C11H16N6O6 (space group P-1) by r²SCAN+rVV10 shifted to the HSE06 gap -> lowest photon energy with direct absorption coefficient α_dir ≥ 1 μm⁻¹ 4.67 eV, theoretical absorption edge offset above Eg 0.04 eV, lowest photon energy with direct absorption coefficient α_dir ≥ 10 μm⁻¹ 5.05 eV, coefficient of direct absorption for 589 nm light 0.00 per μm, ideal PCE at 0.5 μm absorber thickness (direct transitions only) 0.0 %
Ca2FeAl2HSi4BO16 (space group P-1) by r²SCAN+U shifted to the HSE06 gap -> lowest photon energy with direct absorption coefficient α_dir ≥ 1 μm⁻¹ 6.02 eV, theoretical absorption edge offset above Eg 2.00 eV, lowest photon energy with direct absorption coefficient α_dir ≥ 10 μm⁻¹ 7.59 eV, coefficient of direct absorption for 589 nm light 0.00 per μm, ideal PCE at 0.5 μm absorber thickness (direct transitions only) 0.0 %
PdF2 (space group P3_121, #152) by r²SCAN shifted to the HSE06 gap -> lowest photon energy with direct absorption coefficient α_dir ≥ 1 μm⁻¹ 3.00 eV, theoretical absorption edge offset above Eg 0.17 eV, lowest photon energy with direct absorption coefficient α_dir ≥ 10 μm⁻¹ 3.16 eV, coefficient of direct absorption for 589 nm light 0.00 per μm, ideal PCE at 0.5 μm absorber thickness (direct transitions only) 4.2 %
RbLiMg2Cl6 (space group C2/c) by r²SCAN+rVV10 shifted to the HSE06 gap -> lowest photon energy with direct absorption coefficient α_dir ≥ 1 μm⁻¹ 6.44 eV, theoretical absorption edge offset above Eg 0.14 eV, lowest photon energy with direct absorption coefficient α_dir ≥ 10 μm⁻¹ 7.46 eV, coefficient of direct absorption for 589 nm light 0.00 per μm, ideal PCE at 0.5 μm absorber thickness (direct transitions only) 0.0 %